1. NaGdCu2F8 (I422): hybrid DFT (HSE06) free path beyond which half of the heat is carried at 300 K by the Boltzmann equation in HSE06 11.3 nm, share of the heat-carrying phonons' scattering that is by four-phonon collisions at 300 K by the Boltzmann equation in HSE06 19.8 %
2. monoclinic manganese(IV) selenite (Mn(SeO3)2) (P21/c, no. 14): hybrid DFT (HSE06) free path beyond which half of the heat is carried at 300 K by the Boltzmann equation in HSE06 70.1 nm, share of the heat-carrying phonons' scattering that is by four-phonon collisions at 300 K by the Boltzmann equation in HSE06 8.5 %, share of the lattice thermal conductivity in HSE06 at 300 K that is left in grains of 50 nm 46.2 %
3. tetragonal SrCrF4 (I4/mcm, no. 140): hybrid DFT (HSE06) free path beyond which half of the heat is carried at 300 K by the Boltzmann equation in HSE06 24.1 nm, share of the heat-carrying phonons' scattering that is by four-phonon collisions at 300 K by the Boltzmann equation in HSE06 11.7 %
4. orthorhombic Gd5Y3O12 (I212121, no. 24): hybrid DFT (HSE06) free path beyond which half of the heat is carried at 300 K by the Boltzmann equation in HSE06 131.4 nm, share of the heat-carrying phonons' scattering that is by four-phonon collisions at 300 K by the Boltzmann equation in HSE06 2.0 %
5. GaCrSbO6 (P42nm): hybrid DFT (HSE06) free path beyond which half of the heat is carried at 300 K by the Boltzmann equation in HSE06 43.4 nm, share of the heat-carrying phonons' scattering that is by four-phonon collisions at 300 K by the Boltzmann equation in HSE06 2.9 %
6. tetragonal HfTe4 (P4/mcc, no. 124): hybrid DFT (HSE06) free path beyond which half of the heat is carried at 300 K by the Boltzmann equation in HSE06 48.8 nm, share of the heat-carrying phonons' scattering that is by four-phonon collisions at 300 K by the Boltzmann equation in HSE06 2.8 %
7. rhombohedral Sc3MoO6 (R-3, no. 148): hybrid DFT (HSE06) free path beyond which half of the heat is carried at 300 K by the Boltzmann equation in HSE06 62.3 nm, share of the heat-carrying phonons' scattering that is by four-phonon collisions at 300 K by the Boltzmann equation in HSE06 2.5 %, rise in the lattice thermal conductivity in HSE06 at 300 K with one isotope of each element 1.18 %
8. PtVO4 (I41md): hybrid DFT (HSE06) free path beyond which half of the heat is carried at 300 K by the Boltzmann equation in HSE06 91.0 nm, share of the heat-carrying phonons' scattering that is by four-phonon collisions at 300 K by the Boltzmann equation in HSE06 5.0 %